Calculated properties

NbBiBa2O6 [P-1] by GGA-PBEsol (remark: doubtful) => hole mass (harmonic mean over directions) 0.398 m_e